Calculated properties

We ran r2SCAN ΔSCF on r2SCAN+rVV10 geometries on a C atom (in C3H10N, which has no bond to the surface; bonded to 3 H and N) of reacted HNEtMe (turned into C3H10N (with H from the slab, with no bond to the surface)) on (0001)-oriented crystalline SiO$_{2}$ (α-quartz) with 9.7 geminal surface hydroxyls per nm² (surface coverage 0.70 nm⁻²) (remark: its lab check passed, but had no case like this; other products may be lower) and found that its core-level C 1s binding energy (from the vacuum level of the adsorbate-free surface, calibrated to one measured line) is 292.37 eV.